Simulation summary

crystal, space group, theory, remark, result
BaCuScS3 (barium copper scandium sulfide), "Cmcm, #63", r²SCAN, -, bulk modulus B 65 GPa
La3InTe6 (lanthanum indium telluride), "Pnnm, #58", r2SCAN+rVV10, -, bulk modulus B 51 GPa
InAl2N3, Cmc21, a search for surface states (r2SCAN), may differ on a face or cut of like energy, computed extension of empty surface states into the gap from the conduction band edge 0.68 eV; computed extent of occupied surface states into the band gap 0.24 eV; computed energy range of the band gap covered by surface states 0.91 eV
Sc5InN4 (scandium indium nitride), "R-3m, #166", r²SCAN, -, mean atomic volume 13.6 Å³ per atom
UCo2Si2 (uranium cobalt silicide), "C2/m, #12", r²SCAN, -, mean atomic volume 14.4 Å³ per atom
KAgS, Pnma, HSE, -, computed E_gap 3.19 eV
Ti8O13 (titanium oxide), "R-3, #148", "HSE06 (on a learned potential's structures, which DFT didn't relax again where its forces were small, with any size correction from that potential's own relaxations, and in HSE06's lattice)", -, "Em (Cu_i, lowest-barrier path, HSE06) 0.576 eV"
AlTa2O6 (aluminum tantalum oxide), "P42/mnm, #136", GGA-PBEsol, -, magnetic moment per atom 0.00 μB per atom
Ni5GeSi, "P63cm, #185", r²SCAN, -, formation enthalpy -0.35 eV atom⁻¹
Cd2Zn3S5 (cadmium zinc sulfide), "C2, #5", r2SCAN+rVV10, -, mean atomic volume 21.4 Å³ per atom
Ti2Co5BeB2 (titanium cobalt beryllium boride), "P4/mbm, #127", r²SCAN, -, computed E_gap 0.00 eV
BaPt4Ge2, P42/mnm, r2SCAN+rVV10, -, calculated density 13.84 g/cm^3; cohesive energy (E_coh) 5.60 eV atom⁻¹; DOS at EF 0.468 per eV per atom